DFT results

electron-impact cracking of SeO2 gas to SeO⁺ + O + 2e⁻ / CCSD(T)//ωB97X-D3(BJ) (remark: not checked against measurements) / E_th (thermochemical, 0 K): 14.08 eV